| Formula | Space group | Case | Method | Remark | Result |
|---|---|---|---|---|---|
| Ca<sub>3</sub>NSb | Pm-3m | -1% equibiaxial strain in (111) | PBE+D4 | - | energy relative to the unstrained cell 2.085 meV/atom; mean in-plane stress, positive in tension -1.497 GPa |
| calcite (CaCO<sub>3</sub>) | - | +0.8% equibiaxial strain in (0001) | PW91 | - | energy relative to the unstrained cell 0.640 meV/atom; mean in-plane stress, positive in tension 1.010 GPa |
| GaAs | - | uniaxial strain ε = -1.2% along [110] | bond-order (force field) | - | energy relative to the unstrained cell 1.111 meV/atom; uniaxial stress, positive in tension -1.304 GPa |
| zinc-blende AlP | F-43m | +1.6% biaxial strain in the (110) plane, other dimensions held | r²SCAN+D3(BJ) | - | energy relative to the unstrained cell 7.052 meV/atom; mean in-plane stress, positive in tension 3.391 GPa |
| Ir | - | uniaxial strain ε = +1.2% along [001] | PET-MAD-S 1.6 (machine-learned potential) | - | energy relative to the unstrained cell 2.330 meV/atom; uniaxial stress, positive in tension 4.452 GPa |
| ordered AlAs<sub>0.5</sub>Sb<sub>0.5</sub> | P-4m2 | -1% equibiaxial strain in (001) | PBEsol+SOC | - | energy relative to the unstrained cell 1.554 meV/atom; mean in-plane stress, positive in tension -0.946 GPa |
| ordered Ga<sub>0.5</sub>Al<sub>0.5</sub>N | P3m1 | +1% equibiaxial strain in (0001) | rSCAN | - | energy relative to the unstrained cell 2.971 meV/atom; mean in-plane stress, positive in tension 4.618 GPa |
| cubic HgF<sub>2</sub> | - | uniaxial strain ε = -0.8% along [111] | DFT-r2SCAN | - | energy relative to the unstrained cell 0.093 meV/atom; uniaxial stress, positive in tension -0.287 GPa |
| wurtzite SiC | - | shear strain of +1.5% between the [0001] and [11-20] directions | EDIP (force field) | - | energy relative to the unstrained cell 1.036 meV/atom; shear stress 2.128 GPa |
| NbTa<sub>2</sub>N<sub>3</sub> | R32 | +1.2% equibiaxial strain in (0001) | MACE-MPA-0 (machine-learned potential) | - | energy relative to the unstrained cell 7.854 meV/atom; mean in-plane stress, positive in tension 9.521 GPa |
| B2AsSb | P-4m2 | -2.25% biaxial strain in the (001) plane, other dimensions held | DFT (LDA) | - | energy relative to the unstrained cell 16.20 meV/atom; mean in-plane stress, positive in tension -7.664 GPa |
| AuCs | Pm-3m | -0.5% equibiaxial strain in (001) | PBEsol+D3(BJ) | - | energy relative to the unstrained cell 0.099 meV/atom; mean in-plane stress, positive in tension -0.098 GPa |
| NiYSb | F-43m | +2.4% equibiaxial strain in (001) | PET-OMAD-S (machine-learned potential) | - | energy relative to the unstrained cell 15.29 meV/atom; mean in-plane stress, positive in tension 4.725 GPa |
| rock-salt PbTe | Fm-3m | +1.5% biaxial strain in the (001) plane | DFT-PBE | - | energy relative to the unstrained cell 5.046 meV/atom; mean in-plane stress, positive in tension 1.504 GPa |
| ordered ZnS<sub>0.5</sub>Se<sub>0.5</sub> | P-4m2 | -1% equibiaxial strain in (001) | PET-OMAD-S+D3(BJ) (machine-learned potential) | - | energy relative to the unstrained cell 1.054 meV/atom; mean in-plane stress, positive in tension -0.846 GPa |
| YSeH | P-6m2 | uniaxial strain ε = +1.6% along [11-20] | DFT-r2SCAN | - | energy relative to the unstrained cell 2.019 meV/atom; uniaxial stress, positive in tension 2.465 GPa |
| AgScSe<sub>2</sub> | P-3m1 | under biaxial strain of +1.5% in the (0001) plane, other dimensions fixed | PET-OMAD-S (machine-learned potential) | - | energy relative to the unstrained cell 4.365 meV/atom; mean in-plane stress, positive in tension 2.168 GPa |
| cuprite (Cu<sub>2</sub>O) | - | +0.5% equibiaxial strain in (001) | DFT-PBEsol | - | energy relative to the unstrained cell 0.083 meV/atom; mean in-plane stress, positive in tension 0.216 GPa |
| B1 BaTe | - | +1% equibiaxial strain in (110) | PET-OMat-S+D3(BJ) (machine-learned potential) | - | energy relative to the unstrained cell 1.470 meV/atom; mean in-plane stress, positive in tension 0.546 GPa |
| body-centered tetragonal In | - | uniaxial strain ε = -1.2% along [100] | DFT-r2SCAN | doubtful: the k-mesh, or the interpolation on it, may be too coarse | energy relative to the unstrained cell -0.455 meV/atom; uniaxial stress, positive in tension -0.180 GPa |
| SiGe | P-3m1 | +3% biaxial strain in the (0001) plane, other dimensions held | PET-OMat-S (machine-learned potential) | - | energy relative to the unstrained cell 21.72 meV/atom; mean in-plane stress, positive in tension 4.912 GPa |
| α-AlLiO<sub>2</sub> | R-3m | -0.8% equibiaxial strain in (11-20) | DFT-PBE | - | energy relative to the unstrained cell 1.120 meV/atom; mean in-plane stress, positive in tension -2.756 GPa |
| face-centered cubic Ti | - | under biaxial strain of +1.6% in the (111) plane, other dimensions fixed | MEAM (force field) | - | energy relative to the unstrained cell 6.967 meV/atom; mean in-plane stress, positive in tension 3.802 GPa |
| ZnMg<sub>2</sub>O<sub>3</sub> | I4/mmm | +1.5% equibiaxial strain in (001) | PET-OMat-S (machine-learned potential) | - | energy relative to the unstrained cell 3.322 meV/atom; mean in-plane stress, positive in tension 3.470 GPa |
| Al<sub>2</sub>GaP<sub>2</sub>As | P3m1 | under biaxial strain of +3% in the (0001) plane, other dimensions fixed | GFN1-xTB (tight binding) | - | energy relative to the unstrained cell 17.98 meV/atom; mean in-plane stress, positive in tension 4.171 GPa |
| diamond-cubic Ge | Fd-3m | +0.75% biaxial strain in the (001) plane | Tersoff (force field) | - | energy relative to the unstrained cell 1.209 meV/atom; mean in-plane stress, positive in tension 1.130 GPa |
| rock-salt ScAs | Fm-3m | -2.4% biaxial strain in the (001) plane | MACE-MPA-0 (machine-learned potential) | - | energy relative to the unstrained cell 17.02 meV/atom; mean in-plane stress, positive in tension -5.902 GPa |
| CdTe | - | -2.4% equibiaxial strain in (001) | Stillinger-Weber (force field) | - | energy relative to the unstrained cell 8.013 meV/atom; mean in-plane stress, positive in tension -1.607 GPa |
| RuO2 | P42/mnm | +0.5% uniaxial strain along [110] | GFN1-xTB (tight binding) | - | energy relative to the unstrained cell 0.297 meV/atom; uniaxial stress, positive in tension 1.058 GPa |
| ordered Ge<sub>0.25</sub>Si<sub>0.75</sub> | P-4m2 | -1.6% equibiaxial strain in (001) | Tersoff (force field) | - | energy relative to the unstrained cell 4.934 meV/atom; mean in-plane stress, positive in tension -2.413 GPa |
| AlN | - | under biaxial strain of -2.25% in the (0001) plane, other dimensions fixed | PET-MAD-S 1.6+D3(BJ) (machine-learned potential) | - | energy relative to the unstrained cell 17.70 meV/atom; mean in-plane stress, positive in tension -12.94 GPa |
| gamma-TiAl | P4/mmm | -1.6% uniaxial strain along [110] | EAM (force field) | - | energy relative to the unstrained cell 1.597 meV/atom; uniaxial stress, positive in tension -1.886 GPa |